First-principles data

Crystal; Space group; Case; Theory; Remark; Result
Ag2HgGeTe4; I-4; Pt substituting for Ag (site 1 of 2), 1 in 8; AM05; -; calculated HOMO-LUMO gap 0.000 eV
RbBrCl2; P63/mmc; Se substituting for Br, 1 in 8; DD-RSH-CAM; -; "calculated HOMO-LUMO gap 4.012 eV; cell spin magnetic moment 1 Bohr magnetons; largest on-site spin moment 0.572 Bohr magnetons"
hexagonal-diamond Ge; P63/mmc; N substituting for Ge, 1 in 48; HSE; -; calculated HOMO-LUMO gap 0.000 eV
copper vanadium oxide Cu3V2O8; P2_1/c; point defect P_O (site 2 of 4), on 1 of 16 sublattice sites; HSE; not the ground state; "calculated HOMO-LUMO gap 0.498 eV; cell spin magnetic moment 3 Bohr magnetons; largest on-site spin moment 0.731 Bohr magnetons"